First-principles data

Crystal	Space group	Case	Method	Remark	Result
ordered Sr0.5Ca0.5SnO3	Imm2	in the SrPbSn2O6 lattice	HISS	-	calculated E_gap 4.3 eV
Al2RhRu2Ti	Cmmm	-1.2% [010] uniaxial strain	PBEsol	without LO-TO splitting	top zone-centre optical mode 361 cm-1
Ag2CaGeS4	I222	-0.75% [100] uniaxial strain	HSE06	-	length of lattice vector a 6.765 Å; lattice constant b 7.135 Å; unit cell dimension c 7.432 Å; density ρ 4.228 g cm⁻³; mean nearest-neighbour (NN) spacing 2.365 Å; smallest first-neighbour distance of calcium 2.874 Å
ordered BaSe0.25Te0.75	Cmmm	-	mBEEF	doubtful	electron effective mass 0.43 m_0